Computed values

r²SCAN predicts that Ni6CdHg2Pb3 in No. 187 (remark: doubtful: it includes the strain energy of another functional's geometry) has a ΔE_mix vs. P-6m2 Ni2CdPb and P-6m2 Ni2HgPb of -1.270 meV/atom. GGA-PBE predicts that Zn2SSe in P3m1 has a lattice parameter a of 3.951 angstrom and a c lattice constant of 19.41 angstrom. MEAM (force field) predicts that the (11-20) surface of NbC in P63/mmc (7.8 Å film) has a surface energy per unit area of 2.59 J/m2. Experiment gives NbC (Fm-3m) a mean surface energy of 2.35 J/m². PW91 gives a sheet of BiSbSeTe2 a VBM depth below vacuum of 5.27 eV. GGA-PBEsol predicts that a Cl substitutional on Te in a sheet of BiSbSe2Te (sublattice concentration 1/7) (remark: doubtful) has a vacuum work function of 4.50 eV. GGA-PBEsol gives the face-centered cubic Pd (001) surface (9.8-Å-thick slab) a DOS within ~0.2 eV of EF of 2.069 states/eV per atom. GGA-PBEsol gives Ta5VC6 in No. 12 a DOS within ~0.4 eV of EF of 0.342 states/eV per atom. r²SCAN predicts that a sheet of ScSbSTe2 (remark: doubtful) has an E_vac − E_CBM of 3.30 eV. DFT-LDA gives the MoAl5 (10-10) surface in No. 182 (12.7-Å-thick slab) a DOS within ~0.2 eV of EF of 0.340 states/eV per atom. GGA-PBE predicts that the RuCo2 (0001) surface in No. 164 (12.2-Å-thick slab) (remark: not the ground state) has a DOS(EF) of 1.535 states/eV per atom, a DOS spin polarization near EF of -30.32 % and a maximum site-projected spin moment of 1.549 μ_B. GGA-PBE gives the phenacite-type Ge3N4 (0001) surface (7.8-Å-thick slab) a surface energy per unit area of 1.94 J/m2. MACE-MPA-0 (machine-learned potential) gives WGeSi in Cm a bulk elastic modulus of 228 GPa. DFT-LDA gives the GaSn (100) surface in No. 119 (11.1-Å-thick slab) a vacuum work function of 4.21 eV. GGA-PBEsol predicts that the rocksalt ScN (001) surface in No. 225 (6.7-Å-thick slab) has an E_vac − E_CBM of 3.46 eV. DFT-LDA predicts that the ordered Si0.5Ge0.5C (100) surface in No. 115 (hydrogen-terminated film, 11.0 Å thick) (remark: doubtful: it includes the strain energy of another functional's geometry) has a surface energy referenced to the bulk and molecular H2 of -0.334 J/m2. GGA-PBEsol gives a sheet of InSe an E_vac − E_CBM of 4.36 eV. GGA-PBE predicts that ZrTi2N3 in No. 71 has an average volume per atom of 10.5 Å^3/atom. WC gives Zn substituting for Ag (site 3 of 3) in Ag3Sb in Pmm2 (16.7% Zn) a DOS within ~0.4 eV of EF of 0.332 states/eV per atom. GGA-PBE predicts that GaAl2N2As in No. 4 has a lowest zone-centre optic mode frequency (negative when imaginary) of 114.7 cm^-1 and a mean clamped-ion dielectric constant of 7.991. GGA-PBEsol gives the NiRu (110) surface in No. 123 (5.4-Å-thick slab) a vacuum work function of 4.96 eV. optB88-vdW gives Fe8Co4Ni3Pd in No. 25 (remark: doubtful: it includes the strain energy of another functional's geometry) a ΔE_mix vs. Pmma Fe2CoNi and Pmma Fe2CoPd of 16.40 meV/atom. PBE+D3 predicts that ordered Mg0.5Zn0.5Cl2 in No. 12 has an average electron effective mass of 0.47 m_0. GGA-PBEsol predicts that BaLaBiCl8 in No. 5 has a directionally averaged hole effective mass (harmonic mean) of 1.661 m_0. GGA-PBE predicts that the (110) surface of CsCl-type LaZn in Pm-3m (10.6 Å film) has a surface energy per unit area of 0.77 J/m2. PET-OMAD-S (machine-learned potential) gives SrI2 in Pnma an enthalpy of formation of -1.87 eV/atom. As measured, SrI2 (Pbca) has a formation enthalpy of -134 kcal/mol (single crystal, 298 K). GGA-PBEsol gives the (100) surface of Ru3Ir in Imm2 (6.7 Å film) a nearest-neighbor distance averaged over all atoms of 2.572 angstrom, a film thickness (nucleus to nucleus) of 5.162 angstrom and a minimum interatomic distance of 2.567 angstrom. GGA-PBEsol predicts that a neutral Ga-on-As antisite in luzonite-type In3GaAs4 in P-43m (32-atom cell) (remark: doubtful: the moment doesn't fit the electron count, so bands are partly filled on this k-mesh) has a total magnetic moment per cell of 0.794 μ_B and a maximum site-projected spin moment of 0.105 μ_B. r²SCAN gives NbVO4 in No. 65 (remark: doubtful: the run may have ended in a false, metastable or unconverged electronic or spin state) a DOS within ~0.4 eV of EF of 0.384 states/eV per atom and a DOS spin polarization near EF of 91.87 %. GFN1-xTB (tight binding) predicts that Ga10AlInP10As2 in No. 1 has a Hill shear modulus of 29.94 GPa, an E_Hill of 76.76 GPa, a highest Γ-point phonon frequency of the simulation cell of 400.8 cm^-1 and a ΔE_mix vs. Cm Ga5AlP5As and Cm Ga5InP5As of -9.636 meV/atom. MACE-MPA-0 (machine-learned potential) gives InLiO in P4/mmm an enthalpy of formation of -1.23 eV/atom. optB88-vdW gives a neutral vacant Sb site (next to 1 Al and 3 In) in ordered In0.5Al0.5Sb in No. 156 (36-atom simulation cell) a calculated E_LUMO − E_HOMO of 0.000 eV. WC predicts that the ordered Zr0.5Ti0.5O2 (010) surface in No. 11 (7.2-Å-thick slab) has a VBM depth below vacuum of 6.94 eV.